Crystal, Space group, System, Method, Remark, Result
Rb3BAs2, #15, n-type conduction, HSE06 + SOC, -, thermopower S with 1e+18 carriers/cm³ at 900 K -617 μV K⁻¹; thermopower S with 1e+19 carriers/cm³ at 900 K -421 μV K⁻¹; thermopower S with 1e+20 carriers/cm³ at 900 K -241 μV K⁻¹; thermopower S with 1e+21 carriers/cm³ at 900 K -90 μV K⁻¹
strontium manganese zirconium oxide (Sr2MnZrO6), #225, -, PBEsol+U, has imaginary modes; without LO-TO splitting, ω_max(Γ) 818 cm-1
barium hafnium vanadium oxide (Ba3Hf2VO9), #12, -, r2SCAN+U, -, root-mean-square displacement of barium atoms along a at 298 K 0.074 Å; u_rms(Ba) along b at 298 K 0.074 Å; rms displacement of Ba along c at 298 K 0.075 Å; root-mean-square displacement of hafnium atoms along a at 298 K 0.054 Å; u_rms(Hf) along b at 298 K 0.052 Å; rms displacement of Hf along c at 298 K 0.053 Å
BiO(NO3), Pcca, -, r2SCAN and r2SCAN+rVV10, -, high-frequency dielectric constant ε∞ 4.52; ionic dielectric constant ε_ion 25.2; RI 2.13; birefringence 0.027; sub-bandgap reflectance 0.130; electronic polarisability 9.44 Å³ per formula unit
nickel chromium sulfide (NiCr3S6), #148, T = 300 K, DFT-r2SCAN, -, "median vg of heat-carrying phonons along the κ_max direction 2.6 km s⁻¹; median τph (heat carriers, highest-κ direction) 9.7 ps"
AlSiO3, #162, -, DFT-HSE06, -, high-frequency dielectric constant ε∞ 2.90; RI 1.70; birefringence 0.012; sub-bandgap reflectance 0.068; electronic polarisability 4.98 Å³ per formula unit
NaSmS2, R-3m, at 300 K, DFT-r2SCAN, -, "median vg of heat-carrying phonons along the κ_max direction 1.8 km s⁻¹; median τph (heat carriers, highest-κ direction) 7.1 ps"
calcium silver tin sulfide (CaAg2SnS4), #121, n-type conduction, r2SCAN + SOC, -, largest ratio of power factor to scattering time at room temperature 2.0 ×10¹⁰ W/(m K² s); largest ratio of power factor to scattering time at 600 K 5.4 ×10¹⁰ W/(m K² s); largest ratio of power factor to scattering time at 900 K 9.4 ×10¹⁰ W/(m K² s)
strontium gold zinc germanide (Sr2Au3ZnGe4), #115, -, DFT-r2SCAN, -, λ 0.61; relative contribution of the three lowest phonon branches to λ 26 %; superconducting transition temperature 1.4 K; anisotropic superconducting transition temperature 1.5 K; superconducting transition temperature from the McMillan formula 1.7 K; Allen–Dynes Tc 1.8 K
C3H11AlOSi, #15, n-type conduction, HSE06 + SOC, -, thermopower S with 1e+18 carriers/cm³ at 600 K -600 μV K⁻¹; thermopower S with 1e+19 carriers/cm³ at 600 K -402 μV K⁻¹; thermopower S with 1e+20 carriers/cm³ at 600 K -212 μV K⁻¹; thermopower S with 1e+21 carriers/cm³ at 600 K -48 μV K⁻¹
copper mercury tin selenide (Cu2HgSnSe4), #31, valence-band holes, r2SCAN + SOC, "The undoped crystal's own electrons and holes change the coefficient by 10 μV/K or more up to 10¹⁹ per cm³ at 300 K, up to 10²⁰ at 600 K and up to 10²⁰ at 900 K, and the second set's often at heavier doping and lower temperature too. Those values, of which some even have their sign reversed, hang on the gap, and on giving electrons and holes the same relaxation time. r2SCAN can close a real gap", thermopower S with 1e+18 carriers/cm³ at 900 K -64 μV K⁻¹; thermopower S with 1e+19 carriers/cm³ at 900 K -48 μV K⁻¹; thermopower S with 1e+20 carriers/cm³ at 900 K 115 μV K⁻¹; thermopower S with 1e+21 carriers/cm³ at 900 K 136 μV K⁻¹
ZnMnGeO4, #62, T = 300 K, r2SCAN+U, -, "κL 3.2 W m⁻¹ K⁻¹; isotopically pure κph 3.3 W m⁻¹ K⁻¹; phonon thermal conductivity κph in grains of size 100 nm 2.5 W m⁻¹ K⁻¹; phonon thermal diffusivity 1.2 mm²/s; constant-volume heat capacity 2.75 MJ/(m³ K); anharmonic linewidth/frequency (heat-capacity-weighted, %) 4.3"
C9H7BrCuN3O2, #2, -, r2SCAN and r2SCAN+rVV10, -, high-frequency dielectric constant ε∞ 3.63; ionic dielectric constant ε_ion 1.26; RI 1.90; birefringence 0.545; sub-bandgap reflectance 0.097; electronic polarisability 26.1 Å³ per formula unit
antiperovskite Dy3AlC, -, -, DFT-r2SCAN, -, F_vib(50 K) 33 meV/atom; F_vib(100 K) 28 meV/atom; F_vib(200 K) 7 meV/atom; F_vib(298 K) -25 meV/atom; F_vib(600 K) -165 meV/atom; F_vib(1000 K) -409 meV/atom
bismuth indium sulfide (BiInS3), #62, -, r2SCAN+rVV10, -, root-mean-square displacement of bismuth atoms along a at 298 K 0.113 Å; u_rms(Bi) along b at 298 K 0.100 Å; rms displacement of Bi along c at 298 K 0.131 Å; root-mean-square displacement of indium atoms along a at 298 K 0.107 Å; u_rms(In) along b at 298 K 0.101 Å; rms displacement of In along c at 298 K 0.115 Å
strontium aluminum antimonide (Sr3AlSb3), #64, -, r2SCAN + SOC, "The undoped crystal's own electrons and holes change the coefficient by 10 μV/K or more up to 10¹⁹ per cm³ at 900 K, and the second set's often at heavier doping and lower temperature too. Those values hang on the gap, and on giving electrons and holes the same relaxation time. r2SCAN usually makes a gap too narrow. HSE06 gives these bands a gap of 0.83 eV", σcc/τ at zero doping and T = 300 K 4.3e-06 ×10¹⁸ per Ω m s; σcc/τ at zero doping and T = 600 K 0.0071 ×10¹⁸ per Ω m s; σcc/τ at zero doping and T = 900 K 0.11 ×10¹⁸ per Ω m s
NiP2O7, #4, -, r2SCAN+U, -, frequency of the strongest IR mode 972 cm-1; intensity of the strongest infrared line 2805 km/mol; total infrared absorption intensity 14096 km/mol; highest polar longitudinal optical phonon frequency 1192 cm-1
V4SiSe4S4, #216, -, DFT-r2SCAN, -, atomic volume 20 Å³/atom
strontium yttrium silver telluride (SrYAgTe3), #62, T = 300 K, r2SCAN+rVV10, -, phonon frequency below which 50% of the heat is carried for a grain size of 100 nm 31 cm-1; phonon frequency below which 90% of the heat is carried for a grain size of 100 nm 101 cm-1
LaSi3N5, #19, valence-band holes, r2SCAN + SOC, -, largest ratio of power factor to scattering time at room temperature 9.7 ×10¹⁰ W/(m K² s); largest ratio of power factor to scattering time at 600 K 15 ×10¹⁰ W/(m K² s); largest ratio of power factor to scattering time at 900 K 15 ×10¹⁰ W/(m K² s)
barium copper tin sulfide (BaCu2SnS4), #5, -, DFT-r2SCAN, -, Frohlich constant for electrons 0.854; stabilisation energy of the electron polaron 21 meV; polaron effective mass m*p (electron) 0.38 m0; mean longitudinal optical phonon energy 24 meV
gallium tin molybdenum oxide (GaSnMoO6), #102, -, r2SCAN+U and HSE06, -, max. longitudinal piezo coefficient e 0.28 C/m2; effective d33 along the optimum direction 1.0 pC/N; largest shear piezoelectric strain coefficient 2.3 pC/N; hydrostatic piezoelectric strain coefficient (magnitude) 0.5 pC/N; highest longitudinal piezoelectric coefficient g 4.4 mV m/N; max. coupling kt² 0.1 %
clinopyroxene ZnSiO3, #15, -, DFT-r2SCAN, -, rms atomic displacement of zinc per Cartesian direction at 298 K 0.090 Å; rms atomic displacement of silicon per Cartesian direction at 298 K 0.069 Å; rms atomic displacement of oxygen per Cartesian direction at 298 K 0.089 Å
barium silicide (BaSi2), #212, T = 300 K, DFT-r2SCAN, -, upper cut-off frequency enclosing 50% of the integrated spectral thermal conductivity κ(ω) 45 cm-1; upper cut-off frequency enclosing 90% of the integrated spectral thermal conductivity κ(ω) 184 cm-1
AlTe, P63/mmc, at 600 K, r2SCAN+rVV10, -, κL along a 11 W m⁻¹ K⁻¹; lattice thermal conductivity along [010] 11 W m⁻¹ K⁻¹; lattice thermal conductivity along the c axis 0.83 W m⁻¹ K⁻¹
barium palladium chromium oxide (BaPdCr2O8), #147, Cr 2p3/2 core level, DFT-HSE06, -, binding energy relative to the valence band maximum 576.05 eV
Zn2SiO4 phase II, -, -, DFT-r2SCAN, -, mean onsite force constant of the zinc atoms 183 N/m; mean onsite force constant of the silicon atoms 708 N/m; mean onsite force constant of the oxygen atoms 303 N/m
NbO2, P21/c, at 600 K, DFT-r2SCAN, -, "κL 4.5 W m⁻¹ K⁻¹; isotopically pure κph 4.5 W m⁻¹ K⁻¹; phonon thermal conductivity κph in grains of size 100 nm 3.8 W m⁻¹ K⁻¹; phonon thermal diffusivity 1.4 mm²/s; constant-volume heat capacity 3.27 MJ/(m³ K); anharmonic linewidth/frequency (heat-capacity-weighted, %) 4.4"
cobalt aluminum silicide (Co2AlSi2), #164, -, DFT-r2SCAN, -, mean onsite force constant of the cobalt atoms 220 N/m; mean onsite force constant of the aluminum atoms 191 N/m; mean onsite force constant of the silicon atoms 172 N/m
thallium yttrium selenide (TlYSe2), #166, T = 300 K, r2SCAN+rVV10, -, upper cut-off frequency enclosing 50% of the integrated spectral thermal conductivity κ(ω) 32 cm-1; upper cut-off frequency enclosing 90% of the integrated spectral thermal conductivity κ(ω) 165 cm-1
Sr3Y2Ge3O12, Ia-3d, -, DFT-r2SCAN, -, rms atomic displacement of strontium per Cartesian direction at 0 K 0.039 Å; rms atomic displacement of yttrium per Cartesian direction at 0 K 0.035 Å; rms atomic displacement of germanium per Cartesian direction at 0 K 0.035 Å; rms atomic displacement of oxygen per Cartesian direction at 0 K 0.056 Å
manganese zirconium fluoride (Mn2ZrF8), #82, -, r2SCAN+U and HSE06, -, elastic stiffness constant C16 -0.2 GPa